First-principles data

DFT-PBEsol run on BeZnS₂ (P4̄m2, no. 115), P = 1.5 GPa finished: volume = 16 Å³ per atom
DFT-HSE06 run on CsMg₄PAs₂ (P4/mmm, no. 123), P = 3 GPa finished: volume = 24 Å³ per atom